Simulation summary

1. NiAl (Pm-3m), Nb migration by the vacancy mechanism, on Al's site, paired with a vacancy of Al: optB86b-vdW on r2SCAN geometries (remark: not checked against measurements; an upper bound; activation energies built on it missed their lab check) 3D migration barrier 1.89 eV, highest saddle-point energy for solute jumps, relative to the most stable solute–vacancy pair 1.68 eV
2. a shorted capacitor of monoclinic (P21/c) HfO2 (001) between Ir(110) electrodes, 8 cation planes thick, clamped to the polar phase's lattice, twofold axis a along the polar phase's long axis, fcc Ir strained to fit the film, abrupt single-domain model, at the narrower of its two interfaces: r2SCAN+rVV10 (remark: not checked against measurements) out-of-plane separation Δz between the film's outermost cations and the electrode's terminating plane 2.64 Å, vertical buckling in the electrode's terminating layer at the interface 0.37 Å, areal charge density σ of the nearer electrode half from Bader analysis -0.28 e/nm², average net Bader charge of the outermost O in the film -1.17 e, greatest out-of-plane protrusion of the film's O atoms past its interfacial cation layer 1.07 Å
3. Pt(111)-(2×2)-O (θ = 1/4, fcc sites), C atom (in C5H4N; bonded to N and C, and to O of the surface) of reacted pyridine (split into C5H4N (on O and Pt) and H (on Pt)), θ = 0.94 nm⁻²: RPBE ΔSCF on r2SCAN+rVV10 geometries (remark: its lab check passed, but had no case like this; other products may be lower) C 1s binding energy (referenced to the Fermi level, calibrated to one measured line) 286.22 eV
4. clean InP(110) surface, etch step SOCl2(g) → 2 Cl (each on 1 In) + SO (on 1 In and 1 P) (SOCl2 breaking its S-Cl bond), 1.47 nm² slab cell: r2SCAN+rVV10 ZPVE correction to the activation barrier from the adsorbed state -0.02 eV, change in zero-point energy from the separated reactants to the transition state -0.01 eV, ZPE correction to the adsorption energy before reaction 0.01 eV, zero-point vibrational energy correction to the reaction energy, separated reactants to product -0.02 eV
5. cuprite (copper(I) oxide), Cl_O center, M_tot = 1 μ_B at q = 0, M_tot = 0 μ_B at q = -1, metastable state at q = -1: DD-r2SCAN + one-dimensional multiphonon theory with HSE06 coupling (remark: it has rearranged away from the named sites; one charge is never the lowest (negative U); such values missed their lab check badly, and real capture can be far faster) direct non-radiative multiphonon capture cross-section for electrons at 300 K, defect initially in charge state 0 3.9e-18 cm²
6. hydroxylated (-111) surface of monoclinic ZrO2 with 4.5 bridging OH groups per nm², N atom (in C12H29N3Ta; bonded to C and Ta, and to Zr of the surface) of the adsorbed product of the step O-H* + Ta(NtBu)(NEt2)3 → O-Ta(NtBu)(NEt2)2* + HNEt2, θ = 0.75 nm⁻²: r2SCAN ΔSCF on r2SCAN+rVV10 geometries (remark: its lab check passed, but had no case like this; the product may have lower forms) N 1s core-level binding energy (CLBE, from the surface's pre-adsorption vacuum level, aligned to one measured peak) 400.93 eV
7. amorphous 1:4:1 indium-gallium-zinc oxide, O atom (bonded to 1 In, 2 Ga and 1 Zn; 3.71 Å from the defect) at an O vacancy (charge 0; the missing O was bonded to 2 Ga and 1 Zn; nearest metals Ga at 1.6 Å, Zn at 1.7 Å, Ga at 2.2 Å, Ga at 2.6 Å and In at 3.3 Å): r²SCAN (remark: not checked against measurements; a learned potential made the glass; with the core hole its sign may differ) O 1s XPS binding energy shift (initial-state approximation) referenced to the mean of all O sites in the defect-free film -0.06 eV, O 1s binding energy shift without final-state effects, relative to the same atom in the absence of the defect -0.02 eV
8. α-quartz SiO2(10-10) with 7.6 vicinal silanols per nm², after replacing 7.6 OH per nm² by F, 1.31 nm² slab cell: r2SCAN+rVV10 vacuum-referenced VBM of the slab's upper half -9.54 eV, local LUMO energy in the slab's upper half (vacuum level as zero) -2.07 eV